Calculated properties

interfacial Mo at coincident Ru(0001)/TaN(0001) (WC type, N-terminated), one solute per 1.01 nm² of interface, lattice-matched at 16:13 surface cells with a 13.9° twist, mismatch strain of 2.2% and 2.2% taken up by TaN by PBEsol (remark: the same calculation in r2SCAN missed its lab check; an idealized interface, with no sites tried inside the TaN; the fracture surfaces are metastable) => change in ideal work of separation per segregant atom, Rice-Wang thermodynamic model, segregant on the Ru fracture surface (negative if embrittling) 0.58 eV
tetragonal (P42/nmc) Hf0.5Zr0.5O2 with Al on 3.12% of the cation sites, Gd on 3.12% of the cation sites and compensating vacancies on 1.56% of the O sites, stress-free, one quasi-random Hf15Zr15AlGdO63 cell by PBEsol (remark: the same calculation in r2SCAN+rVV10 missed its lab check; the tetragonal cell is distorted, and is tetragonal only on average; functionals disagree widely) => ε$_{r}$^S (static, mean) 46.1, minimum principal static dielectric constant (clamped, constant strain) 20.6, second-largest principal static permittivity at constant strain 44.1, largest principal static relative permittivity ε^S 73.7
α-quartz SiO$_{2}$ (10-10) slab, vicinal silanol coverage 7.6 nm⁻², etch step (*O)SiF3 + HF(g) + NH3(g) → *OH + NH3(g) + SiF4(g) (HF breaking the last Si-O back bond, with NH3 as the proton's relay; once the site has reacted with 2 HF), 1.31 nm² surface cell by transition-state theory on r²SCAN+rVV10 (remark: this method missed its lab check on barriers; a higher saddle may lie on the way; a proton is already shared or passed in the adsorbed state; the products lie above the transition state) => log10 of the elementary-step rate constant in s⁻¹ from the adsorbed state at T = 25 °C -9.9, log10 of the elementary-step rate constant in s⁻¹ from the adsorbed state at T = 250 °C -0.2, log10 of the elementary-step rate constant in s⁻¹ from the adsorbed state at T = 600 °C 5.0
Ir(CH$_{2}$CHCH$_{2}$)(CO)$_{3}$* → Ir(CH$_{2}$CHCH)(CO)$_{3}$* + H* on Ir(211) with 5.5 × 10¹⁴ H atoms/cm² present beforehand, surface cell area 1.82 nm² by r²SCAN+rVV10//rev-vdW-DF2 (remark: the same calculation in rev-vdW-DF2 missed its lab check on clean surfaces' barriers; an adsorbed state may be short-lived; it may split as it lands) => forward barrier E$_{a}$,fwd, referenced to the adsorbed reactant 0.62 eV
a-GaZnO (Ga:Zn = 1:5), Zn atom (bonded to 4 O; 2.55 Å from the defect) at interstitial H (charge +1; as a hydroxyl; nearest metals Zn at 2.5 Å, Zn at 2.5 Å, Zn at 2.6 Å, Zn at 2.8 Å and Zn at 2.9 Å) by HSE06 on r²SCAN geometries (remark: such values missed their lab check; a learned potential made the glass; includes a lasting rearrangement of the glass) => C_Q(⁶⁷Zn) 26.9 MHz
Ti [P63/mmc], free-standing 0.67 nm thick (10-11) film, 6 atomic layers, both faces Ti-terminated and cut 0.37 Å above the next layer, 300 K, current along [1-210] by PBEsol on rescaled r²SCAN geometries (remark: not checked against measurements; functionals differ widely on its moments) => conductance per unit width in the ballistic limit 4.69 G₀/nm, ballistic Landauer conductance per cross-sectional area G/A 0.549 ×10¹⁵ S/m², Sharvin conductance per unit area relative to the bulk value 0.842, electrical conductivity normalized to the bulk value for the same constant relaxation time 0.364, ballistic conductance fraction max(G↑, G↓)/(G↑ + G↓) 50 %
monoclinic HfO2(001) on amorphous SiO2, O atom (bonded to 1 Al at 1.81 Å and 2 Hf at 2.16 to 2.33 Å; bonded to the added Al; 1.9 Å into the monoclinic HfO2 from the interface) at an O vacancy with 2 Al in place of 2 Hf beside it (charge 0; 1.3 Å into the monoclinic HfO2 from the interface) in a stack by HSE06 (remark: one small model of the interface) => q$_{IAO}$(O) in the ground state -0.89 e
Ru(0001)-(1×1)-H with H in all fcc hollows, C atom (in a molecule with no bond to the surface; bonded to H, 2 C and Ru; one of 8 alike) of intact adsorbed Ru(EtCp)2, at a coverage of 0.99/nm² by r²SCAN ΔSCF on r²SCAN+rVV10 geometries (remark: not checked against measurements; the hole is probably overscreened in this small cell) => core-level C 1s binding-energy shift (relative to C bonded to H, 2 C and Ru in gaseous Ru(EtCp)2, a mean over 8 such atoms, after adding the adsorbate-free surface's work function) -0.54 eV, final-state (screening) part of the C 1s shift (relative to C bonded to H, 2 C and Ru in gaseous Ru(EtCp)2, a mean over 8 such atoms, after adding the adsorbate-free surface's work function) -0.96 eV